Simulation summary

r²SCAN gives an O atom (bonded to 3 In and 1 Zn; 3.09 Å from the defect) at an O vacancy (charge +2; the missing O was bonded to 3 In; nearest metals In at 1.9 Å, In at 2.0 Å, In at 2.2 Å, In at 3.7 Å and In at 3.9 Å) in a-In-Zn-O (cation ratio In:Zn = 5:1) (remark: not checked against measurements; a learned potential made the glass; without the cell's charged background, about 0.2 eV higher per unit of positive charge; with the core hole its sign may differ) an O 1s XPS binding energy shift (initial-state approximation) referenced to the mean of all O sites in the defect-free film of -0.03 eV and an initial-state contribution to the O 1s binding energy shift, referenced to the same atom with no defect present of -0.19 eV.
r²SCAN gives an O atom (bonded to 3 Ga; 2.81 Å from the defect) at an O vacancy (charge +2; the missing O was bonded to 3 Ga; nearest metals Ga at 2.4 Å, Ga at 2.7 Å, Ga at 2.8 Å, Ga at 3.0 Å and Ga at 3.0 Å) in Ga2O3 in the amorphous state (remark: not checked against measurements; a learned potential made the glass; without the cell's charged background, about 0.2 eV higher per unit of positive charge; with the core hole its sign may differ) an O 1s XPS binding energy shift (initial-state approximation) referenced to the mean of all O sites in the defect-free film of -0.31 eV and an initial-state contribution to the O 1s binding energy shift, referenced to the same atom with no defect present of 0.18 eV.